Simulation summary

formula & space group & system & functional & remark & result \\
\hline
Ni$_2$P$_3$Ti$_4$(010) surface & No. 38 & 21.4 Å thick & optPBE-vdW & doubtful: the smearing may have much effect on the result & work function 3.88 eV \\
MgAl2O4 & I41/amd & Te substituting for Al, 1 in 8 & DFT-HSE06 & - & lattice constant a 5.814 Å; lattice constant c 8.323 Å; mean distance from the doped site to its 6 nearest neighbours 2.250 Å; change in volume per atom 6.616 % \\